| Crystal | Symmetry | System | Theory | Remark | Result |
|---|---|---|---|---|---|
| homogeneous gas-phase protolytic reaction between MoCl5 and HBr producing MoBrCl4 and HCl | - | - | r²SCAN-D4//ωB97X-D3(BJ) | the same calculation in ωB97M-V missed its lab check on activation energies | activation enthalpy ΔH‡ at 298 K for the doublet pathway from isolated reactants 2.6 kJ/mol |
| Zn at the Σ3 (112)[1-10] symmetric tilt grain boundary in fcc Ir | - | substituting for Ir, 2.76 solute atoms per nm² | LAK + Landauer transport | the same calculation in r2SCAN missed its lab check on pure metals' clean boundaries; may not be converged | change in specific resistance relative to the clean grain boundary 0.216 fΩ m²; area-specific resistance 0.819 fΩ m²; average probability of electron reflection 61.7 %; areal Landauer conductance 0.7540 ×10¹⁵ S/m² |
| amorphous In-Ga-Zn oxide (In:Ga:Zn = 2:3:1) | - | O atom (bonded to 2 In and 1 Ga; 3.58 Å from the defect) at an O vacancy (charge +2; the missing O was bonded to 1 In and 2 Ga; nearest metals Ga at 2.3 Å, Ga at 2.4 Å, In at 2.6 Å, Zn at 2.8 Å and Ga at 3.1 Å) | DFT-r2SCAN | such values missed their lab check; a learned potential made the glass; includes a lasting rearrangement of the glass | ¹⁷O quadrupolar coupling constant C_Q 5.01 MHz; electric-field-gradient (EFG) asymmetry η 0.75 |
| CH4 on the α-cristobalite SiO2(101) facet with 4.9 NH2 moieties per nm² | - | molecular adsorption, coverage 0.61 nm⁻² | HSE06-D3//r²SCAN+rVV10 | not checked against measurements; the surface is metastable, as it has a lower form | E_ads (negative for stable adsorption) -0.21 eV |
| freestanding ZrO2 membrane with (101) faces and 6 cation layers, derived from the tetragonal P42/nmc polymorph | - | indexed on a 3.6 × 3.6 × 5.2 Å cell, with 2 H2O taken up on each face, doped with 1 Si for Zr per 45 Å² cell, dopants in the outermost cation layer | r²SCAN+rVV10 | not checked against measurements; sensitive to the arrangement of H; the k-mesh can miss a band edge | ionisation energy I for the face near the dopant sites 6.62 eV; ionization potential on the side away from the dopants 6.54 eV; χ (dopant-side surface) 2.36 eV; far-side electron affinity 2.27 eV; calculated electronic band gap (counting any surface states) 4.26 eV |
| 4H-silicon carbide | P63mc | boron–fluorine complex (B_Si–F_C), 4H polytype, charge +1, spin 1/2, on the hexagonal site of Si and the quasi-cubic site of C, about C1 symmetry, nucleus: Si with 4 C at 1.88 to 1.89 Å, 2.9 Å from the atom with the most spin | DD-PBE0 on HSE06 geometries | this charge is never the stable one; rough, as it's sensitive to the k-mesh; the isotropic part lacks core polarization | ²⁹Si Fermi contact term -49.8 MHz; anisotropic part b of the silicon-29 hyperfine interaction (where A∥ = a + 2b) -2.04 MHz |
| surface reaction CH3CH2OH(ads) + F(ads) → CH3CH2O(ads) + HF(ads) on Pt(111) | - | - | harmonic transition-state theory on optB88-vdW//rev-vdW-DF2 | the same calculation in rev-vdW-DF2 missed its lab check on barriers | log10 of the reverse rate constant in s⁻¹ at 300 °C, per site at unit coverages 11.4 |
| clean (001) surface of germanium with 2×1 periodicity | - | reaction SiH3Cl(g) → SiH2Cl* + H* (dissociative adsorption; SiH2Cl goes to the Sn atom and H to the Ge atom) at neighbouring atoms of two dimers in one row (bare Ge and bare Sn), 2.56 nm² supercell | HSE06-D3(BJ)//r²SCAN+rVV10 | r2SCAN+rVV10 missed its lab check on barriers | activation barrier relative to the adsorbed state 0.78 eV; ETS relative to separated reactants 0.23 eV; backward reaction barrier 1.25 eV; overall activation energy, largest rise from any state to a later one 0.78 eV |
| hexagonal niobium disilicide | P6222 | hafnium at the niobium position | PBEsol on r²SCAN geometries | not checked against measurements | dissolution energy of Hf with elemental bulk Hf and Nb as reference states 0.17 eV |
| thermal ALD of PtSi on Si-terminated PtSi(011) (axes b < a < c) from PtF6, then SiH2I2 | - | doses: 10 Pa for 2 s then 100 Pa for 10 s, with 5 s purges | a mean-field microkinetic model on RPBE//rev-vdW-DF2 (worse than guessing on published processes) | this model missed its lab check; saturation is unsure, as dense layers rebuild the surface; no growth of PtSi; that may be false, as this functional puts deposition too far uphill | net growth per cycle (GPC) of Pt at 300 °C -0.011 atoms/nm²; net growth per cycle (GPC) of Si at 300 °C -0.011 atoms/nm² |
| In-substituted m-phase HfO2 (P21/c) with an In cation fraction of 6.25% and a compensating O-vacancy fraction of 1.56% | - | coherent with the (001) plane of the polar phase at 0% biaxial strain, in its own most stable orientation, one SQS supercell (Hf30In2O63) | HSE06 on r²SCAN+rVV10 geometries | not checked against measurements | energy relative to the polar orthorhombic Pca2_1 film -56.0 meV per formula unit |
| anatase titania | - | lanthanum diffusing interstitially, path: the lowest for long-range travel within one plane, charge +3 | DFT-r2SCAN | a rival form or path lies close; not checked against measurements | Em(ΔV/V0 = +1.5%, hydrostatic strain) 1.490 eV; migration energy at -1% strain under uniaxial stress along [100], most favorable orientation 1.318 eV; migration energy at +1% strain under uniaxial stress along [100], most favorable orientation 1.308 eV |
| I adatom on Si-terminated tetragonal MoSi2(112) at an initial F coverage of 14.5 nm⁻² | - | supercell area of 1.24 nm² | RPBE//rev-vdW-DF2 | the same calculation in rev-vdW-DF2 missed its lab check on clean surfaces; the surface itself rearranges; the layer rearranges into a higher form than its reference, and a lower one may exist; the layer has a lower arrangement that the search missed; may include a further rebuilding of the surface | adsorption energy (negative values indicate binding) -0.99 eV; change in adsorption energy relative to the clean surface (positive = weaker binding) 1.33 eV |
| gas-phase dissociative electron attachment e⁻ + Ru(acac)2(cod) → Ru(acac)(cod) + acac⁻ | - | acac: acetylacetonato, cod: 1,5-cyclooctadiene | r²SCAN-D4//ωB97X-D3(BJ) | not checked against measurements | thermodynamic threshold energy at 0 K 0.27 eV |
| reaction Rh(EtCp)(cod)* → Rh(EtCp)* + cod* on Rh(211) precovered with 1.1 (EtCp) per nm² | - | 1.78 nm² cell, cod: 1,5-cyclooctadiene | r²SCAN+rVV10//rev-vdW-DF2 | the same calculation in rev-vdW-DF2 missed its lab check on clean surfaces' barriers; DFT didn't follow the whole path; the slab's lower magnetic state isn't used | transition-state level on the energy profile, with the gas-phase reactant as zero -3.09 eV |
| gallium zinc oxide (amorphous, 1 Ga per 1 Zn) | - | O atom (neighbours Ga at 1.84 Å (which has 4 O), Zn at 1.92 Å (3 O), Zn at 1.93 Å (4 O); 2.82 Å from the defect) at an O vacancy holding one H (charge -1; as H on metal; the missing O was bonded to 1 Ga and 3 Zn; nearest metals Zn at 1.7 Å, Zn at 1.9 Å, Ga at 2.2 Å, Zn at 2.6 Å and Ga at 3.2 Å) | HSE06 on r²SCAN geometries | such values missed their lab check; a learned potential made the glass; metals trap two of the electrons | ¹⁷O quadrupolar coupling constant C_Q 4.80 MHz; electric-field-gradient (EFG) asymmetry η 0.50 |